DFT results

Mn substituted for Ti at the (011) twin boundary in TiSi₂ (C54 structure) (0.88 solute atoms per nm², with a the shortest axis and c the longest) was studied in RPBE (remark: not checked against measurements; the solute's site lies off the boundary plane), where its segregation energy from the same sort of site in bulk TiSi2 (negative if bound) (most stable site) equals 0.00 eV.